Relaxed structures from a DFT study of amorphous Ti36Al54N10; melt-quenched

They can include metastable forms, forms that only their symmetry keeps from distorting, and reference structures, such as a clean host or a free molecule. Many lattices were held, and may come from another functional. Learned potentials proposed many of the starting structures, and made any amorphous part.

A cell of the glass (76 Al, 14 N and 50 Ti atoms), relaxed in PBEsol with its volume free:
140
Lattice="12.8883 0 0 0 12.8883 0 0 0 12.8883" pbc="T T T"
Al 4.518 2.396 0.063
Ti 7.834 5.061 0.166
Al 10.754 0.522 0.251
N 6.012 5.841 0.521
Al 10.653 8.943 0.515
Al 6.849 0.737 0.6
Ti 0.404 5.137 0.68
Al 1.858 11.312 0.717
Al 12.399 2.596 0.786
Al 4.359 12.501 0.83
N 0.508 7.196 1.037
Al 2.251 1.427 1.318
Al 2.979 4.376 1.391
Ti 4.403 6.834 1.446
Al 9.221 6.923 1.472
Ti 0.293 9.226 1.563
Al 11.019 11.228 1.678
Ti 5.775 4.243 1.77
Al 8.144 2.715 1.875
Al 5.693 9.3 1.957
Ti 8.466 9.862 1.972
Ti 0.053 0.132 2.232
Ti 8.735 0.048 2.338
Ti 10.879 4.503 2.262
Ti 6.675 6.888 2.339
Ti 11.809 6.931 2.326
Al 2.842 9.131 2.268
Ti 1.696 6.507 2.65
N 12.883 5.14 2.684
Al 6.362 11.717 2.655
Ti 10.713 1.839 2.769
N 7.284 8.693 2.992
Al 4.059 2.502 3.202
Ti 0.464 3.149 3.191
Al 8.197 4.978 3.197
Al 10.863 9.247 3.335
Al 2.591 0.029 3.639
Ti 4.162 5.244 3.655
Al 6.437 1.108 3.929
N 12.186 1.08 3.901
Al 0.692 10.868 3.885
Ti 8.761 7.656 4.018
Al 4.425 7.876 4.097
Al 4.294 10.696 4.135
Ti 10.962 12.09 4.117
N 9.521 0.697 4.157
Al 0.41 8.272 4.173
Ti 8.652 2.573 4.595
Al 6.158 3.75 4.726
Ti 0.121 5.473 4.659
Ti 6.787 9.363 4.78
Al 10.88 3.952 4.868
Al 6.518 6.504 5.186
Al 10.987 7.154 5.209
Al 2.598 3.738 5.292
Al 2.457 6.491 5.274
N 12.278 11.257 5.349
Ti 0.437 0.257 5.38
N 2.411 0.592 5.522
Al 10.86 1.42 5.507
Al 2.469 9.217 5.502
Al 9.417 10.032 5.499
Al 4.261 1.136 5.605
Ti 8.677 12.596 5.727
Al 8.807 5.286 5.783
N 7.617 10.883 5.787
Ti 5.891 11.902 6.029
Al 0.183 3.231 6.213
Al 4.551 5.468 6.44
Ti 2.99 11.721 6.383
Al 6.913 1.694 6.556
Al 0.397 7.437 6.61
Ti 0.319 10.098 6.647
Al 8.365 7.825 6.708
Al 4.759 9.489 6.669
Ti 11.207 11.883 6.916
Ti 2.138 1.672 7.244
Al 11.614 5.457 7.18
Al 4.459 3.019 7.452
Al 9.692 3.306 7.528
Ti 6.858 4.309 7.479
Ti 1.544 5.247 7.619
Al 3.227 7.542 7.635
Al 7.169 10.085 7.577
Al 12.126 1.324 7.76
Al 11.049 8.244 7.933
Al 0.976 12.276 8.056
Al 9.421 0.412 8.406
Al 9.667 10.479 8.403
Al 8.767 5.962 8.507
Ti 5.986 7.374 8.506
Al 6.704 12.696 8.544
Al 4.038 0.089 8.664
Al 2.48 10.044 8.66
Ti 12.504 3.638 8.934
Ti 4.142 5.285 9.043
N 2.412 6.438 9.035
Ti 0.794 7.794 9.191
Al 7.435 2.315 9.253
Ti 5.234 10.27 9.349
Al 12.527 10.309 9.334
Al 2.317 3.327 9.392
Ti 8.254 8.557 9.39
Ti 11.28 6.16 9.832
Al 0.693 1.426 9.928
Ti 4.761 2.718 10.115
Al 6.678 4.97 10.157
Al 10.911 1.839 10.332
Ti 9.407 4.018 10.335
N 5.266 6.391 10.258
Ti 3.513 7.619 10.387
Al 7.787 11.077 10.365
Al 10.722 12.035 10.389
Al 1.295 11.916 10.617
Ti 1.436 5.578 10.658
Al 10.583 8.851 10.69
Ti 5.726 0.302 11.064
Al 8.753 6.614 11.083
N 1.464 7.599 11.119
Ti 8.595 0.705 11.164
Al 3.093 0.979 11.245
Al 3.79 11.351 11.314
Al 12.103 4.034 11.411
Ti 1.686 9.554 11.382
Al 6.979 2.844 11.862
Ti 6.123 7.248 11.868
Ti 4.373 5.181 11.985
Ti 1.762 3.129 12.066
Ti 12.575 7.613 12.092
Al 8.192 8.955 12.223
Ti 12.289 10.796 12.221
N 4.155 7.3 12.345
Al 0.447 0.554 12.418
N 2.248 5.043 12.486
Al 10.61 5.681 12.629
Al 4.185 9.231 12.676
Al 9.196 11.386 12.69
Al 9.828 3.01 12.796
Ti 6.491 10.989 12.813
Ti 2.24 7.069 12.883

A cell of the glass (76 Al, 14 N and 50 Ti atoms), relaxed in PBEsol with its volume free:
140
Lattice="12.8821 0 0 0 12.8821 0 0 0 12.8821" pbc="T T T"
Ti 12.423 1.721 0.032
N 6.965 5.833 0.114
Al 8.605 8.938 0.228
Ti 7.643 11.711 0.291
Al 8.764 5.088 0.401
Ti 4.453 7.56 0.659
Ti 2.668 1.006 0.937
Al 5.946 1.128 1.085
Ti 11.577 4.854 1.119
Ti 6.178 4.298 1.192
Ti 1.548 6.015 1.196
Al 1.647 8.59 1.152
Al 8.768 1.04 1.275
Al 1.141 3.418 1.261
Al 1.891 11.203 1.258
Ti 4.636 11.72 1.402
Al 7.034 7.075 1.622
Ti 10.95 12.318 1.622
Al 12.187 9.709 1.742
Al 10.16 7.277 1.77
Al 6.39 9.795 2.084
Al 3.765 3.194 2.216
Al 9.132 10.512 2.247
Al 10.962 2.258 2.312
Al 0.325 0.405 2.438
N 0.385 4.983 2.424
Al 4.218 5.647 2.67
Al 3.754 9.633 2.672
Ti 12.678 7.09 2.764
N 10.951 10.741 2.882
Al 7.036 12.457 2.942
Al 9.306 4.634 3.048
Al 7.293 2.557 3.221
Al 4.415 0.763 3.307
Al 2.556 7.427 3.427
Ti 11.992 4.239 3.72
Al 9.546 0.525 3.774
Al 2.056 1.865 3.779
Ti 6.66 5.196 3.817
Ti 2.365 11.886 3.843
Ti 5.587 7.899 3.893
Ti 10.625 9.069 3.946
Al 0.991 9.515 3.936
Ti 1.852 4.779 3.976
Al 8.347 7.144 3.967
Al 7.854 9.678 4.311
Ti 5.233 11.229 4.525
Ti 12.027 11.614 4.476
Al 10.889 6.559 4.74
Al 12.161 1.833 4.802
N 10.415 4.693 4.844
Ti 4.237 3.25 4.997
Al 0.548 6.944 5.249
Al 6.113 1.023 5.305
Ti 9.693 2.838 5.296
Ti 3.641 9.223 5.351
N 3.461 11.212 5.432
Ti 3.842 6.309 5.485
Al 7.874 12.051 5.582
Al 6.763 3.508 5.811
N 2.863 4.607 5.787
N 5.114 7.905 5.908
Al 9.946 10.542 6.014
Al 0.906 0.348 6.071
Ti 3.538 0.312 6.051
Ti 8.944 5.235 6.099
Al 12.31 9.303 6.052
Ti 1.652 2.958 6.233
Al 10.23 0.376 6.273
Ti 6.498 6.533 6.32
Ti 11.936 4.501 6.386
Al 8.955 8.021 6.353
Al 6.352 9.544 6.413
Ti 1.803 10.81 6.577
N 3.504 2.291 6.846
N 8.489 3.355 6.846
Al 1.555 5.47 7.045
Al 1.933 8.106 7.152
Al 11.51 7.067 7.405
Ti 8.055 1.48 7.52
Ti 3.987 4.289 7.524
Al 11.982 11.758 7.457
Al 6.054 12.298 7.457
Ti 12.203 2.078 7.607
Ti 5.233 1.927 7.717
N 2.425 12.401 7.651
Ti 4.551 8.294 7.851
Al 7.261 4.28 8.114
Ti 8.633 11.425 8.161
Ti 9.962 3.61 8.291
Ti 2.404 1.383 8.382
Al 10.05 9.135 8.512
Al 12.807 9.422 8.625
Al 9.181 6.345 8.73
Al 7.352 8.288 8.681
Al 10.362 0.596 8.896
Ti 3.86 11.644 8.933
Al 1.31 3.741 9.011
Al 5.751 6.185 8.981
Al 12.03 5.104 9.058
Al 1.251 11.62 9.106
Al 2.914 6.417 9.218
N 4.364 9.687 9.404
Al 6.135 10.41 9.428
Ti 2.464 9.191 9.597
Al 6.278 2.761 9.984
Al 11.148 11.082 9.992
Ti 7.118 0.026 10.104
Al 3.702 3.785 10.118
Al 0.265 7.259 10.062
Al 12.818 0.585 10.242
Al 4.231 1.085 10.234
Al 8.876 2.111 10.184
Al 11.722 2.877 10.461
Al 8.305 4.601 10.523
Ti 4.872 7.988 10.659
Ti 8.495 10.238 10.699
Al 10.343 8.195 10.993
Ti 1.837 2.367 11.395
Al 10.685 5.63 11.406
N 8.328 12.056 11.406
Ti 5.698 5.208 11.495
Ti 7.641 7.038 11.464
Ti 2.335 12.208 11.47
Ti 0.59 4.952 11.613
Al 0.647 9.736 11.55
Ti 10.038 0.089 11.67
N 4.136 6.463 11.802
Ti 2.3 7.326 11.775
Al 5.103 12.105 11.76
N 1.084 0.674 12.207
Al 7.418 2.557 12.325
Al 6.177 9.574 12.331
Al 3.444 9.835 12.268
Al 4.602 2.666 12.354
Al 10.741 10.313 12.508
Al 10.053 2.901 12.576
Al 12.734 12.041 12.594
Ti 3.33 4.859 12.775
Ti 12.366 7.434 12.781

A cell of the glass (76 Al, 14 N and 50 Ti atoms), relaxed in PBEsol with its volume free:
140
Lattice="12.8951 0 0 0 12.8951 0 0 0 12.8951" pbc="T T T"
Al 3.824 1.882 0.045
Al 1.918 12.764 0.003
Al 9.055 0.967 0.082
Ti 6.944 9.766 0.081
Ti 12.105 0.868 0.281
Ti 9.618 8.961 0.348
Ti 12.419 8.196 0.353
Al 2.812 10.06 0.415
Al 12.686 10.888 0.54
Al 5.692 3.919 0.709
Ti 7.267 6.948 0.653
Ti 10.365 5.829 0.754
Al 4.612 8.322 1.052
Ti 12.779 3.619 1.207
N 0.938 7.416 1.431
Al 10.247 2.756 1.507
N 10.858 7.867 1.546
N 8.014 8.729 1.485
Ti 7.294 12.496 1.784
Ti 10.385 12.187 1.897
Al 1.552 1.558 2.048
Al 7.488 2.25 2.028
Al 5.152 10.804 2.04
Al 3.467 3.537 2.141
Ti 1.991 5.918 2.143
Ti 5.124 6.012 2.124
Al 2.726 11.759 2.345
Ti 8.206 4.881 2.547
Ti 1.518 8.974 2.513
Ti 4.756 0.863 2.594
N 0.243 5.024 2.606
Al 11.595 9.586 2.647
N 7.123 6.595 2.7
Ti 12.19 6.8 2.709
Al 8.635 10.308 2.701
Al 0.069 12.155 2.747
Ti 9.17 7.544 2.765
N 10.078 5.773 2.906
Ti 6.533 8.587 2.925
Ti 12.031 1.701 3.28
Ti 11.33 4.31 3.32
Al 5.798 3.564 3.589
Ti 1.228 3.785 3.782
Al 3.895 7.894 3.79
Al 9.164 2.778 3.962
Al 9.609 0.289 4.247
Al 6.893 0.932 4.307
Al 3.705 5.291 4.285
Al 6.591 11.082 4.257
Ti 1.999 0.363 4.446
Ti 6.374 6.133 4.507
Ti 3.894 10.691 4.504
N 12.401 3.262 4.675
N 9.865 7.773 4.689
Al 1.109 10.435 4.72
Al 10.445 10.776 4.73
Al 3.497 2.536 4.919
Al 1.574 7.038 4.996
Ti 9.774 5.877 5.052
Al 12.343 12.872 5.245
Ti 8.397 8.858 5.273
Ti 11.57 8.32 5.421
Al 4.577 0.247 5.554
Al 12.478 5.166 5.627
Al 5.731 8.507 5.645
Al 7.757 4.111 5.717
Ti 0.75 2.339 5.948
Ti 10.894 2.694 5.914
N 1.037 0.445 6.282
Al 5.164 4.167 6.289
Al 2.247 4.528 6.332
Al 8.151 11.576 6.313
Ti 3.277 9.077 6.38
Al 8.308 1.593 6.541
Al 5.42 10.896 6.807
Ti 2.259 11.89 6.774
Ti 3.993 6.609 6.942
Al 7.393 6.608 6.884
Al 12.224 10.798 6.851
Al 10.394 12.89 6.875
Al 0.856 8.768 7.036
Al 11.438 6.511 7.527
Al 9.87 9.767 7.465
Al 9.643 4.679 7.579
N 2.289 10.08 7.79
Al 6.317 0.358 7.854
Ti 4.166 1.954 7.894
Al 7.451 9.239 7.871
Ti 12.799 0.567 7.988
Ti 12.285 3.856 8.042
Ti 1.214 6.305 8.031
Al 6.628 3.115 8.286
Al 1.712 2.781 8.38
Al 10.104 2.269 8.646
Al 3.883 4.519 8.591
Al 4.935 8.463 8.69
Ti 9.183 7.223 8.844
Ti 11.923 8.731 8.762
Al 3.789 10.971 8.84
Ti 0.95 11.046 8.948
Ti 8.775 12.403 8.906
Al 6.077 5.972 9.134
Al 2.448 0.361 9.326
Ti 2.228 8.741 9.325
Al 11.231 11.326 9.357
Ti 6.327 10.952 9.591
N 7.053 0.07 9.797
Al 8.314 4.496 9.851
Ti 11.174 5.389 10.008
Al 12.437 2.375 10.207
Al 1.111 4.585 10.231
Al 3.207 6.486 10.217
Ti 9.046 9.877 10.199
Al 5.294 0.898 10.308
Al 6.976 8.126 10.42
Ti 7.954 1.828 10.458
Al 3.313 2.786 10.46
Al 0.469 7.191 10.55
Al 10.433 0.708 10.729
Ti 5.815 3.709 10.898
Al 0.155 12.684 10.883
Al 10.865 7.969 11
Al 2.503 11.045 11.03
Al 0.068 9.78 11.066
Ti 4.642 9.272 11.322
Al 8.91 6.518 11.46
N 5.897 10.872 11.547
Ti 7.549 12.079 11.639
Al 10.645 3.337 11.914
N 8.692 10.402 12.097
Al 1.294 2.416 12.185
Al 5.02 6.339 12.163
N 6.064 8.051 12.196
Al 10.376 11.445 12.189
Ti 2.929 4.608 12.513
Al 0.166 5.618 12.514
Ti 4.724 12.049 12.613
Al 6.358 1.379 12.726
Al 8.158 4.137 12.663
Ti 2.328 7.47 12.737
